compound	case	theory	remark	lower limit of log10 of the uptake rate on Ru(0001) over that on SiOCH (150 °C)	upper limit of log10 of the uptake rate on Ru(0001) over that on SiOCH (150 °C)
bare Ru(0001) versus methylated amorphous SiO2 (a model of SiOCH), with 2.8 Si-CH3 and 1.4 OH per nm²	initial uptake of bis(ethylcyclopentadienyl)ruthenium after the inhibitor (dimethylamino)trimethylsilane (100 Pa; a layer with a one-molecule gap in each cell wherever it stays, which leaves SiOCH with none), precursor at 10 Pa	transition-state theory on optB88-vdW//r²SCAN+rVV10 (no better than guessing on published processes)	r2SCAN+rVV10 missed its lab check on sticking probabilities; first steps on ideal surfaces, not a film's selectivity; one patch of a glass that a learned potential made; the limits are for a further step that takes 1 s or no time; the slab may have a lower form; this approach missed its lab check on selectivity; uptake on Ru(0001) may be too high; uptake on SiOCH may be too high	14.4	18.1